Simulation summary

According to r2SCAN meta-GGA, a neutral oxygen-site vacancy in IrKO<sub>6</sub>SrTa [F-43m] has a change in total supercell magnetisation on introducing a vacancy of 0.08 μB.